Simulation summary

Iron at an interstitial site in 3C-silicon carbide (1×10^20 uncharged defects per cm³, each with 2 unpaired electrons) was studied in r2SCAN + T-matrix and Boltzmann transport (remark: this method missed its lab check; leaves out scattering by the defect's spin or reorientation; may not be converged in the phonon mesh), where its relative decrease in lattice thermal conductivity κL at 300 K equals 61 % and its increase in thermal resistivity at 300 K equals 3.1 m K/kW.